{"formula": "SnHgSeTe", "sg": "R3m", "xc": "PBE+D3(BJ)", "energy of formation [eV/atom]": -0.09}